Relaxed structures from a DFT study of Al on Si's site at the perfect 60° dislocation in Si (Fd-3m)

They can include metastable forms and reference structures, such as a clean host or a free molecule. Learned potentials proposed many of the starting structures, and made any amorphous part.

The defect in the dipole's cell (AlSi575, charge -1), relaxed in r2SCAN:
576
Lattice="18.2425 -18.9558 -1.0481 21.6862 18.9558 0.6063 0 0 15.3992" pbc="T T T"
Si 23.813 -0.426 -0.175
Si 25.939 0.425 -0.183
Si 17.627 -2.762 -0.061
Si 19.822 -16.2 0.007
Si 22.108 -15.402 0.02
Si 22.254 -5.934 0.049
Si 15.478 -3.599 0.007
Si 22.1 -3.572 -0.033
Si 24.304 -2.757 -0.009
Si 15.48 -15.434 0.062
Si 15.633 -13.083 0.131
Si 22.273 -13.034 0.07
Si 17.838 -12.252 0.086
Si 24.547 -12.27 0.111
Si 17.887 -9.894 0.105
Si 24.594 -9.876 0.108
Si 20.097 -9.09 0.081
Si 13.499 -6.836 0.144
Si 20.044 -6.729 0.05
Si 26.843 -6.648 0.124
Si 15.64 -5.952 0.086
Si 29.094 -3.302 0.144
Si 11.299 -3.179 0.142
Si 13.536 -9.156 0.173
Si 26.85 -9.074 0.168
Si 29.095 -5.755 0.187
Si 11.336 -9.889 0.338
Si 10.893 -0.931 0.331
Si 31.538 -2.633 0.35
Si 32.232 -0.326 0.448
Si 9.127 -6.143 0.48
Si 38.794 -0.425 0.509
Si 34.504 0.397 0.513
Si 6.913 -6.789 0.601
Si 9.144 -3.857 0.586
Si 34.947 2.733 0.723
Si 4.99 -2.748 0.754
Si 30.76 3.824 0.897
Si 33.01 6.759 0.875
Si 5.435 -0.412 0.967
Si 7.71 0.309 1.037
Si 1.144 0.413 0.971
Si 30.794 6.112 0.991
Si 8.401 2.619 1.132
Si 28.596 9.861 1.133
Si 29.05 0.919 1.167
Si 10.842 3.289 1.342
Si 10.842 5.743 1.296
Si 26.44 6.832 1.334
Si 13.087 9.061 1.315
Si 26.391 9.143 1.319
Si 24.301 13.069 1.347
Si 28.613 3.144 1.392
Si 17.679 5.911 1.433
Si 24.306 5.927 1.392
Si 13.095 6.634 1.36
Si 19.891 6.707 1.431
Si 19.838 9.07 1.401
Si 15.344 9.862 1.373
Si 22.05 9.875 1.375
Si 22.096 12.235 1.394
Si 15.389 12.257 1.371
Si 17.664 13.02 1.411
Si 24.456 15.42 1.416
Si 15.623 2.724 1.496
Si 17.831 3.545 1.515
Si 24.457 3.57 1.471
Si 17.829 15.389 1.46
Si 20.116 16.187 1.473
Si 22.306 2.751 1.555
Si 13.977 -0.459 1.674
Si 20.542 -0.413 1.731
Si 16.115 0.387 1.664
Si 22.717 0.406 1.738
Si 27.187 -0.294 1.756
Si 18.756 -15.399 1.943
Si 18.756 -3.569 1.881
Si 25.542 -3.502 1.947
Si 14.376 -2.81 1.926
Si 20.94 -2.762 1.87
Si 16.52 -16.238 1.966
Si 18.927 -13.039 2
Si 21.166 -12.239 1.996
Si 21.218 -9.872 2.005
Si 16.793 -9.1 2.035
Si 23.456 -9.082 2.023
Si 16.737 -6.746 2.012
Si 23.419 -6.703 1.986
Si 18.921 -5.93 1.967
Si 25.653 -5.886 2.026
Si 12.364 -3.909 2.046
Si 27.782 -2.607 2.004
Si 14.571 -12.265 2.064
Si 14.61 -9.928 2.094
Si 27.974 -9.921 2.112
Si 30.228 -6.619 2.137
Si 12.433 -6.192 2.121
Si 32.519 -5.881 2.244
Si 10.233 -9.168 2.301
Si 32.638 -3.494 2.282
Si 34.986 -2.761 2.346
Si 31.171 0.697 2.273
Si 10.228 -6.867 2.365
Si 35.501 -0.43 2.435
Si 5.864 -5.964 2.549
Si 8.125 -2.951 2.546
Si 37.77 0.38 2.453
Si 5.938 -3.638 2.647
Si 31.753 2.928 2.747
Si 33.955 3.607 2.668
Si 10.847 -0.899 2.776
Si 34.051 5.939 2.769
Si 2.189 -0.398 2.896
Si 4.478 0.405 2.935
Si 8.569 -0.67 2.958
Si 4.954 2.742 2.992
Si 29.711 6.821 2.969
Si 29.694 9.124 3.031
Si 7.299 3.464 3.059
Si 7.42 5.856 3.092
Si 27.546 6.041 3.238
Si 9.708 6.599 3.197
Si 11.962 9.903 3.221
Si 25.304 9.949 3.23
Si 12.15 2.623 3.322
Si 14.287 5.876 3.306
Si 16.522 6.69 3.345
Si 23.196 6.722 3.313
Si 16.482 9.071 3.308
Si 23.138 9.079 3.294
Si 18.722 9.858 3.325
Si 18.773 12.227 3.333
Si 25.34 12.271 3.263
Si 21.014 13.027 3.329
Si 25.561 2.799 3.42
Si 14.396 3.493 3.385
Si 27.654 3.714 3.405
Si 21.01 5.915 3.364
Si 21.189 15.388 3.387
Si 23.432 16.221 3.37
Si 12.69 0.304 3.502
Si 18.987 2.747 3.466
Si 21.167 3.555 3.453
Si 17.223 -0.425 3.632
Si 19.385 0.4 3.625
Si 23.93 -0.388 3.686
Si 26.097 0.49 3.686
Si 22.111 -3.554 3.816
Si 17.634 -2.768 3.796
Si 24.325 -2.737 3.841
Si 19.825 -16.196 3.855
Si 15.468 -15.433 3.9
Si 22.106 -15.394 3.869
Si 22.272 -13.029 3.919
Si 17.839 -12.252 3.934
Si 20.1 -9.085 3.929
Si 20.05 -6.72 3.897
Si 15.639 -5.959 3.941
Si 22.263 -5.922 3.898
Si 15.488 -3.604 3.852
Si 11.221 -3 3.855
Si 15.629 -13.078 3.969
Si 24.545 -12.266 3.958
Si 17.888 -9.891 3.953
Si 24.593 -9.874 3.956
Si 26.849 -9.075 4.017
Si 13.511 -6.875 4.048
Si 26.84 -6.651 3.973
Si 29.09 -5.76 4.033
Si 29.079 -3.31 3.983
Si 13.54 -9.186 4.052
Si 11.334 -9.91 4.193
Si 31.507 -2.639 4.19
Si 32.069 -0.304 4.21
Si 9.135 -6.099 4.317
Si 34.409 0.406 4.327
Si 6.921 -6.76 4.443
Si 9.136 -3.8 4.409
Si 38.807 -0.431 4.363
Si 5.015 -2.748 4.621
Si 34.928 2.733 4.557
Si 33.01 6.736 4.732
Si 1.134 0.42 4.814
Si 30.8 3.775 4.757
Si 5.535 -0.423 4.857
Si 30.796 6.075 4.856
Si 7.88 0.288 4.975
Si 8.432 2.625 4.993
Si 28.598 9.887 4.98
Si 26.426 6.859 5.126
Si 26.39 9.17 5.125
Si 10.856 3.297 5.2
Si 10.847 5.747 5.15
Si 24.298 5.941 5.239
Si 13.098 6.636 5.211
Si 13.088 9.061 5.166
Si 15.345 9.859 5.225
Si 22.049 9.875 5.227
Si 22.097 12.237 5.247
Si 15.392 12.251 5.223
Si 24.305 13.07 5.212
Si 15.609 2.724 5.345
Si 28.717 2.983 5.349
Si 24.449 3.585 5.331
Si 17.675 5.907 5.285
Si 19.888 6.705 5.285
Si 19.836 9.07 5.253
Si 17.666 13.015 5.261
Si 17.834 15.381 5.31
Si 24.47 15.423 5.282
Si 20.117 16.183 5.321
Si 22.301 2.755 5.389
Si 17.823 3.539 5.369
Si 13.844 -0.504 5.497
Si 16.01 0.376 5.499
Si 20.554 -0.413 5.56
Si 22.718 0.411 5.554
Si 18.762 -3.571 5.734
Si 20.944 -2.761 5.72
Si 27.249 -0.315 5.683
Si 16.516 -16.235 5.805
Si 18.755 -15.403 5.79
Si 18.925 -13.042 5.85
Si 21.165 -12.241 5.847
Si 23.417 -6.704 5.837
Si 18.93 -5.93 5.818
Si 12.292 -3.741 5.809
Si 25.542 -3.505 5.8
Si 14.378 -2.813 5.764
Si 14.592 -12.277 5.92
Si 21.217 -9.872 5.856
Si 16.799 -9.097 5.886
Si 23.455 -9.084 5.873
Si 16.746 -6.742 5.862
Si 12.385 -6.066 5.937
Si 25.651 -5.889 5.877
Si 27.789 -2.634 5.862
Si 14.628 -9.951 5.953
Si 27.975 -9.917 5.962
Si 30.228 -6.612 5.985
Si 10.238 -9.149 6.142
Si 32.519 -5.871 6.089
Si 32.639 -3.481 6.122
Si 10.22 -6.845 6.204
Si 34.987 -2.757 6.188
Si 35.468 -0.421 6.246
Si 31.373 0.656 6.223
Si 37.755 0.384 6.284
Si 5.881 -5.96 6.405
Si 8.186 -2.952 6.419
Si 29.094 0.884 6.417
Si 5.982 -3.629 6.511
Si 34.002 3.621 6.528
Si 31.813 2.94 6.625
Si 34.072 5.948 6.626
Si 2.167 -0.389 6.727
Si 4.438 0.418 6.745
Si 4.952 2.748 6.835
Si 29.707 6.844 6.81
Si 8.77 -0.728 6.915
Si 7.299 3.479 6.9
Si 7.418 5.866 6.938
Si 29.699 9.145 6.873
Si 9.708 6.605 7.046
Si 27.574 3.899 7.139
Si 27.498 6.181 7.058
Si 23.142 9.082 7.145
Si 11.963 9.908 7.071
Si 25.326 9.912 7.085
Si 25.36 12.249 7.114
Si 12.149 2.592 7.18
Si 14.388 3.483 7.238
Si 14.282 5.869 7.159
Si 21.016 5.915 7.215
Si 16.517 6.686 7.196
Si 23.202 6.728 7.171
Si 16.479 9.066 7.159
Si 18.717 9.856 7.175
Si 18.769 12.224 7.185
Si 21.008 13.025 7.18
Si 21.18 15.386 7.236
Si 23.415 16.231 7.212
Si 18.996 2.747 7.313
Si 25.561 2.799 7.261
Si 21.181 3.554 7.304
Si 17.222 -0.419 7.447
Si 12.752 0.278 7.425
Si 23.826 -0.397 7.523
Si 19.399 0.4 7.456
Si 25.966 0.448 7.513
Si 17.627 -2.762 7.639
Si 19.822 -16.199 7.708
Si 22.108 -15.402 7.721
Si 20.05 -6.722 7.75
Si 22.261 -5.924 7.749
Si 15.478 -3.598 7.706
Si 22.108 -3.558 7.667
Si 24.316 -2.735 7.689
Si 15.493 -15.433 7.756
Si 15.637 -13.081 7.83
Si 22.273 -13.033 7.77
Si 24.547 -12.27 7.811
Si 17.842 -12.25 7.785
Si 17.89 -9.89 7.804
Si 24.594 -9.875 7.808
Si 20.101 -9.085 7.78
Si 13.499 -6.834 7.843
Si 26.843 -6.647 7.824
Si 15.64 -5.951 7.785
Si 29.095 -3.301 7.842
Si 11.298 -3.18 7.841
Si 13.538 -9.152 7.872
Si 26.85 -9.073 7.868
Si 29.096 -5.755 7.887
Si 11.339 -9.883 8.039
Si 31.539 -2.632 8.048
Si 10.893 -0.932 8.03
Si 32.231 -0.323 8.143
Si 9.127 -6.144 8.18
Si 38.796 -0.425 8.211
Si 34.508 0.397 8.212
Si 6.912 -6.786 8.301
Si 9.143 -3.858 8.285
Si 34.965 2.732 8.413
Si 4.99 -2.746 8.453
Si 30.796 3.839 8.585
Si 33.023 6.766 8.575
Si 5.435 -0.411 8.666
Si 7.71 0.309 8.737
Si 1.145 0.414 8.673
Si 30.807 6.126 8.697
Si 8.4 2.619 8.832
Si 28.596 9.863 8.838
Si 29.049 0.922 8.858
Si 28.636 3.172 9.033
Si 10.841 3.289 9.042
Si 10.841 5.743 8.996
Si 26.44 6.82 9.041
Si 13.087 9.06 9.015
Si 26.395 9.138 9.006
Si 24.298 13.076 9.042
Si 17.677 5.911 9.132
Si 24.298 5.936 9.098
Si 13.094 6.634 9.06
Si 19.889 6.709 9.132
Si 19.836 9.072 9.099
Si 15.344 9.861 9.074
Si 22.048 9.875 9.076
Si 22.095 12.236 9.093
Si 15.39 12.256 9.071
Si 17.664 13.02 9.112
Si 24.455 15.425 9.113
Si 15.618 2.724 9.194
Si 22.31 2.751 9.247
Si 17.825 3.545 9.213
Si 24.463 3.583 9.185
Si 17.83 15.388 9.161
Si 20.116 16.188 9.174
Si 13.976 -0.459 9.373
Si 20.542 -0.411 9.429
Si 16.114 0.387 9.363
Si 22.718 0.409 9.44
Si 27.188 -0.285 9.465
Si 18.756 -15.399 9.645
Si 18.758 -3.567 9.58
Si 25.545 -3.494 9.647
Si 14.376 -2.809 9.625
Si 20.942 -2.759 9.57
Si 16.519 -16.237 9.667
Si 18.927 -13.038 9.701
Si 21.167 -12.238 9.696
Si 21.219 -9.87 9.705
Si 16.796 -9.097 9.734
Si 23.457 -9.08 9.722
Si 16.739 -6.744 9.711
Si 23.421 -6.699 9.686
Si 18.922 -5.928 9.667
Si 25.655 -5.88 9.725
Si 12.364 -3.909 9.745
Si 27.786 -2.602 9.704
Si 14.577 -12.261 9.763
Si 14.613 -9.925 9.792
Si 27.974 -9.921 9.811
Si 30.228 -6.618 9.837
Si 12.434 -6.191 9.821
Si 32.519 -5.88 9.944
Si 10.234 -9.166 10.002
Si 32.637 -3.493 9.982
Si 34.986 -2.76 10.046
Si 31.176 0.717 9.964
Si 10.229 -6.866 10.065
Si 35.498 -0.429 10.137
Si 5.864 -5.963 10.249
Si 8.125 -2.951 10.245
Si 37.769 0.381 10.154
Si 5.938 -3.637 10.346
Si 31.785 2.938 10.437
Si 33.98 3.615 10.351
Si 10.847 -0.899 10.475
Si 34.058 5.946 10.47
Si 2.19 -0.397 10.597
Si 4.479 0.405 10.635
Si 8.569 -0.67 10.657
Si 4.953 2.742 10.693
Si 29.715 6.821 10.675
Si 29.696 9.125 10.735
Si 7.299 3.464 10.759
Si 7.42 5.856 10.792
Si 27.547 6.044 10.947
Si 9.709 6.598 10.897
Si 11.962 9.903 10.921
Si 25.301 9.954 10.915
Si 12.15 2.624 11.022
Si 14.287 5.877 11.006
Si 16.522 6.69 11.045
Si 23.195 6.722 11.026
Si 16.483 9.07 11.008
Si 23.137 9.079 10.994
Si 18.722 9.858 11.025
Si 18.773 12.226 11.034
Si 25.339 12.275 10.951
Si 21.014 13.027 11.03
Si 25.562 2.801 11.13
Si 14.396 3.494 11.085
Si 21.163 3.558 11.145
Si 27.656 3.716 11.062
Si 21.008 5.917 11.063
Si 21.189 15.388 11.087
Si 23.433 16.221 11.07
Si 12.691 0.305 11.202
Si 18.984 2.748 11.157
Si 17.223 -0.424 11.33
Si 19.386 0.401 11.324
Si 23.93 -0.386 11.389
Si 26.097 0.493 11.395
Si 22.111 -3.553 11.516
Si 17.635 -2.767 11.495
Si 24.326 -2.735 11.543
Si 19.822 -16.197 11.558
Si 15.463 -15.432 11.6
Si 22.104 -15.395 11.569
Si 22.271 -13.029 11.618
Si 17.838 -12.252 11.634
Si 20.1 -9.085 11.629
Si 20.05 -6.72 11.596
Si 15.64 -5.957 11.64
Si 22.263 -5.921 11.597
Si 15.489 -3.602 11.551
Si 11.222 -2.999 11.555
Si 15.628 -13.078 11.67
Si 24.545 -12.266 11.658
Si 17.888 -9.891 11.653
Si 24.593 -9.874 11.656
Si 26.848 -9.075 11.716
Si 13.512 -6.873 11.747
Si 26.839 -6.65 11.672
Si 29.089 -5.76 11.733
Si 29.078 -3.31 11.685
Si 13.543 -9.184 11.75
Si 11.339 -9.907 11.893
Si 31.503 -2.635 11.888
Si 32.054 -0.298 11.909
Si 9.136 -6.098 12.018
Si 34.399 0.412 12.023
Si 6.923 -6.76 12.142
Si 9.136 -3.799 12.109
Si 38.806 -0.431 12.064
Si 5.015 -2.749 12.32
Si 34.918 2.738 12.259
Si 30.832 3.767 12.435
Si 33.009 6.739 12.432
Si 1.134 0.419 12.515
Si 5.536 -0.424 12.557
Si 30.799 6.068 12.56
Si 7.88 0.288 12.675
Si 8.433 2.624 12.693
Si 28.598 9.888 12.682
Si 26.421 6.883 12.824
Si 26.383 9.184 12.809
Si 10.857 3.297 12.9
Si 10.848 5.747 12.85
Si 24.306 5.932 12.943
Si 13.098 6.636 12.911
Si 13.089 9.061 12.866
Si 15.345 9.86 12.925
Si 22.051 9.875 12.928
Si 22.098 12.236 12.946
Si 15.392 12.252 12.923
Si 24.307 13.065 12.909
Si 15.613 2.726 13.044
Si 28.768 2.956 12.952
Si 24.442 3.571 13.046
Si 17.676 5.908 12.985
Si 19.889 6.705 12.986
Si 19.838 9.07 12.952
Si 17.666 13.015 12.962
Si 17.833 15.381 13.011
Si 24.472 15.419 12.98
Si 20.117 16.184 13.022
Si 22.293 2.757 13.077
Si 17.828 3.54 13.067
Si 13.846 -0.501 13.197
Si 16.012 0.378 13.198
Si 20.555 -0.413 13.258
Si 22.717 0.413 13.257
Si 18.761 -3.573 13.433
Si 20.943 -2.762 13.42
Si 27.243 -0.314 13.394
Si 16.506 -16.233 13.509
Si 18.749 -15.403 13.492
Si 21.163 -12.242 13.546
Si 23.415 -6.706 13.537
Si 18.928 -5.932 13.518
Si 12.296 -3.735 13.509
Si 25.541 -3.508 13.501
Si 14.382 -2.809 13.463
Si 18.923 -13.042 13.55
Si 14.587 -12.28 13.621
Si 21.216 -9.874 13.555
Si 16.798 -9.098 13.586
Si 23.454 -9.086 13.572
Si 16.745 -6.743 13.561
Si 12.392 -6.058 13.637
Si 25.65 -5.891 13.577
Si 27.787 -2.632 13.564
Si 14.626 -9.954 13.653
Si 27.975 -9.916 13.661
Si 30.228 -6.612 13.685
Si 10.249 -9.133 13.841
Si 32.517 -5.869 13.788
Si 32.637 -3.477 13.821
Si 10.228 -6.834 13.904
Si 34.984 -2.755 13.887
Si 35.461 -0.417 13.944
Si 31.361 0.645 13.93
Si 37.75 0.385 13.982
Si 5.882 -5.961 14.105
Si 8.186 -2.952 14.119
Si 29.089 0.895 14.106
Si 5.982 -3.631 14.211
Si 33.984 3.617 14.234
Si 31.796 2.932 14.334
Si 34.065 5.944 14.327
Si 2.168 -0.393 14.427
Si 4.439 0.417 14.445
Si 4.952 2.748 14.534
Si 29.706 6.862 14.507
Si 8.77 -0.728 14.615
Si 7.299 3.479 14.599
Si 7.418 5.866 14.637
Si 29.717 9.156 14.569
Si 27.497 6.251 14.747
Si 9.708 6.605 14.746
Al 27.577 3.908 14.799
Si 23.145 9.08 14.845
Si 11.963 9.908 14.771
Si 25.329 9.909 14.785
Si 25.361 12.246 14.814
Si 12.153 2.593 14.881
Si 14.393 3.483 14.938
Si 14.284 5.869 14.859
Si 21.02 5.913 14.914
Si 16.518 6.686 14.896
Si 23.206 6.725 14.87
Si 16.481 9.066 14.858
Si 18.719 9.856 14.875
Si 18.77 12.224 14.885
Si 21.009 13.025 14.879
Si 21.181 15.385 14.936
Si 23.417 16.226 14.912
Si 19 2.748 15.013
Si 25.52 2.751 14.963
Si 21.185 3.552 15.003
Si 17.224 -0.419 15.146
Si 12.754 0.278 15.125
Si 19.4 0.4 15.155
